ωB97X-V gives the transition state of the gas-phase ligand exchange Ru(acac)2(CO)2 + AlH3 → RuH(acac)(CO)2 + AlH2(acac) (singlet path, step 1 of 2; acac: acetylacetonate) a Ru-O distance (bond that the reaction breaks) of 2.12 Å, a Ru-O Mayer bond order (bond that the reaction breaks) of 0.45, a Al-H distance (bond that the reaction breaks) of 1.64 Å, a Al-H Mayer bond order (bond that the reaction breaks) of 0.73, a Ru-H distance (bond that the reaction forms) of 2.47 Å and a Ru-H Mayer bond order (bond that the reaction forms) of 0.17.

r²SCAN gives the substitutional-interstitial Ru-O pair (Ru on the Co site) in Co (Fm-3m, no. 225) (108 atoms in the defect-free supercell) a Ru-O distance (in the most stable configuration found) of 3.07 Å.